Simulation summary

TaMoS3Te (P3m1, trigonal), neutral sulfur vacancy (V_S) (site 1 of 3), 24 atoms per supercell, pure elements as reference by PBE+D3(BJ) -> E_f 3.54 eV
GeSi4C (P3m1, trigonal), neutral silicon vacancy (V_Si) (site 3 of 4), 24 atoms per supercell, pure elements as reference by r²SCAN -> E_f 2.54 eV
ordered Ga0.8Al0.2As (I-4, tetragonal), neutral aluminum-on-gallium antisite defect (Al_Ga), 30 atoms per supercell, pure elements as reference by PET-OMAD-S (machine-learned potential) -> E_f -0.23 eV
Li3Ag (Fm-3m, cubic), neutral silver vacancy (V_Ag), 32-atom supercell, Ag-rich conditions by LAK (remark: doubtful: it includes the strain energy of another functional's geometry) -> E_f 0.67 eV
MnNi2Si (Fm-3m, cubic), neutral manganese-on-silicon antisite defect (Mn_Si), 32 atoms per supercell, pure elements as reference by PET-OMat-S (machine-learned potential) -> E_f 1.75 eV
Li2Si2O5 (Ccc2, orthorhombic), neutral oxygen vacancy (V_O) (3-fold site), 36 atoms per supercell, pure elements as reference by SevenNet-0 (machine-learned potential) -> E_f 5.86 eV
Al2Cu (P-3m1, trigonal), neutral copper self-interstitial (Cu_i), 27-atom supercell, Cu-rich conditions by PET-OMAD-S (machine-learned potential) -> E_f 1.49 eV
Li2Mg2BiAs (Pmm2, orthorhombic), neutral magnesium vacancy (V_Mg) (11-fold site), 36 atoms per supercell, pure elements as reference by MACE-MPA-0 (machine-learned potential) -> E_f 1.08 eV